Calculated properties

Compound	Space group	Method	Density of electronic states g(E) within roughly 0.4 eV on either side of the Fermi level [states/eV per atom]
trigonal hafnium titanium carbide HfTi2C3	P-3m1, No. 164	r²SCAN	0.137